DFT results

coincidence interface of tetragonal MoSi2(110) with bcc Ta(110), near-coincidence match 3:7, rotated through 24.7°, Ta layer strained in plane by 1.4% and -3.1% by r²SCAN+rVV10 (remark: not checked against measurements; an idealized interface) → work of cleaving inside the MoSi₂, leaving its interfacial layer attached 4.46 J/m^2
TiBr4 adsorbed on bare Si(100), with buckled dimers (p(2×2)), coverage 0.85 per nm², reacted: split into TiBr3 (on Si) and Br (on Si), 1 Br-Ti bond opened by rev-vdW-DF2//r²SCAN+rVV10 (remark: the same calculation in r2SCAN+rVV10 missed its lab check; other products may be lower) → adsorption energy of the reacted state relative to the gas-phase molecule (negative if exothermic) -2.17 eV
interstitial O in the subsurface of Si-terminated tetragonal WSi₂(112), areal oxygen concentration 1.2 nm⁻², lowest-energy configuration with the atom in the first 2.15 Å below the surface by rev-vdW-DF2 (remark: a host atom moved far off its site) → O vib. freq. (fixed host, min. of 3 modes) 285 cm^-1, second lowest of the three O normal-mode frequencies in a rigid host 316 cm^-1, highest of the three O normal-mode frequencies in a rigid host 528 cm^-1
loss of one H atom from adsorbed CH₂NH to the Ru(10-11) surface, leaving CH₂N* and H* by rev-vdW-DF2 (remark: not checked against measurements) → Δ_rE for separately adsorbed species -0.27 eV